First-principles data

At the rev-vdW-DF2 level, Ir filling a single Rh vacancy 0.5 Å beneath the MnP-type RhSi(011) surface with Si termination (axes b < a < c) shows a height of Ir relative to the top atomic plane of the clean surface of -0.54 Å, an off-center displacement of Ir of 0.03 Å, a shortest Ir–Si distance of 2.36 Å, a shortest Ir–Rh distance of 2.81 Å, a net charge on iridium (Bader partitioning) of -1.35 e and a maximum displacement of the host atoms of 0.04 Å.
At the rev-vdW-DF2 level, Ir in place of one Ru atom 2.1 Å below the Ru(0001) surface shows a height of Ir relative to the top atomic plane of the clean surface of -2.06 Å, an off-center displacement of Ir of 0.01 Å, a shortest Ir–Ru distance of 2.61 Å, a net charge on iridium (Bader partitioning) of -0.30 e and a maximum displacement of the host atoms of 0.02 Å.